Calculated properties

1. Rb3TaS2Se2 [Fmm2], neutral vacancy on the rubidium sublattice (VRb) (next to 4 S and 2 Se), 32 atoms/cell: r2SCAN meta-GGA net spin magnetization integrated over the cell 0.930 Bohr magnetons, max. atomic spin moment ms 0.098 Bohr magnetons
2. In6AlN7 [R3m], germanium substituting for nitrogen (GeN) (site 5 of 7), doped with 14.3% germanium: HSE06 hybrid DFT (remark: doubtful) net spin magnetization integrated over the cell 0.125 Bohr magnetons, max. atomic spin moment ms 0.022 Bohr magnetons
3. monoclinic Gd2O3, arsenic substituting for oxygen (AsO) (site 3 of 5), on 1 of 18 sublattice sites: TASK net spin magnetization integrated over the cell 85 Bohr magnetons, max. atomic spin moment ms 6.775 Bohr magnetons
4. Gd5Sb3 [P6_3/mcm], neutral interstitial antimony (Sb_i), 32 atoms/cell: DFT (PBEsol) (remark: doubtful) net spin magnetization integrated over the cell 147.6 Bohr magnetons
5. Rb2MgCdF6 [P4/mmm], neutral vacancy on the cadmium sublattice (VCd), 40 atoms/cell: DFT-LDA (remark: doubtful: the moment doesn't fit the electron count, so bands are partly filled on this k-mesh) net spin magnetization integrated over the cell 1.593 Bohr magnetons, max. atomic spin moment ms 0.199 Bohr magnetons
6. γ-WO3, iridium substituting for tungsten (IrW) (site 2 of 2), on 1 of 8 sublattice sites: optB88-vdW (remark: doubtful: the moment doesn't fit the electron count, so bands are partly filled on this k-mesh) net spin magnetization integrated over the cell 2.333 Bohr magnetons, max. atomic spin moment ms 0.894 Bohr magnetons
7. Li2TiF6 [P-31m], neutral vacancy on the fluorine sublattice (VF), 27 atoms/cell: r2SCAN+D3(BJ)-ATM net spin magnetization integrated over the cell 1 Bohr magnetons, max. atomic spin moment ms 0.467 Bohr magnetons
8. rock-salt PbSe [Fm-3m], nickel substituting for lead (NiPb), on 1 of 16 sublattice sites: r2SCAN+rVV10 net spin magnetization integrated over the cell 2 Bohr magnetons, max. atomic spin moment ms 1.411 Bohr magnetons
9. Sn2Ge3SiN8 [R3m], neutral Ge vacancy, 28-atom cell: WC net spin magnetization integrated over the cell 4 Bohr magnetons, max. atomic spin moment ms 0.499 Bohr magnetons
10. hexagonal Ga2S3, carbon substituting for sulfur (CS) (site 3 of 3), on 1 of 18 sublattice sites: r2SCAN+rVV10 net spin magnetization integrated over the cell 2 Bohr magnetons, max. atomic spin moment ms 1.114 Bohr magnetons
11. LaYO3 [P-6m2], neutral vacancy on the oxygen sublattice (VO), 30 atoms/cell: vdW-DF2 (remark: doubtful: the moment doesn't fit the electron count, so bands are partly filled on this k-mesh) net spin magnetization integrated over the cell 0.585 Bohr magnetons, max. atomic spin moment ms 0.160 Bohr magnetons
12. SnWMoS6, neutral vacancy on the sulfur sublattice (VS) (next to 1 Mo and 2 Sn) in a sheet, 27 atoms/cell: vdW-DF2 (remark: doubtful: the moment doesn't fit the electron count, so bands are partly filled on this k-mesh) net spin magnetization integrated over the cell 1.5 Bohr magnetons, max. atomic spin moment ms 0.731 Bohr magnetons
13. Rb2PdF2Cl2 [Cmmm], neutral interstitial palladium (Pd_i), 28 atoms/cell: vdW-DF2 (remark: doubtful: the moment doesn't fit the electron count, so bands are partly filled on this k-mesh) net spin magnetization integrated over the cell 0.667 Bohr magnetons, max. atomic spin moment ms 0.246 Bohr magnetons
14. MnC4N6 [P42/mnm], B substituting for C, 6.25% B: r2SCAN meta-GGA (remark: not the ground state) net spin magnetization integrated over the cell 19 Bohr magnetons, max. atomic spin moment ms 4.342 Bohr magnetons
15. ilmenite-type MgSiO3, antimony substituting for silicon (SbSi), on 1 of 8 sublattice sites: r2SCAN+D3(BJ)-ATM net spin magnetization integrated over the cell 1 Bohr magnetons, max. atomic spin moment ms 0.149 Bohr magnetons
16. ordered InP0.125As0.875 [Amm2], iron substituting for indium (FeIn) (site 3 of 5), on 1 of 16 sublattice sites: BEEF-vdW (remark: doubtful: the moment doesn't fit the electron count, so bands are partly filled on this k-mesh) net spin magnetization integrated over the cell 4.705 Bohr magnetons, max. atomic spin moment ms 3.328 Bohr magnetons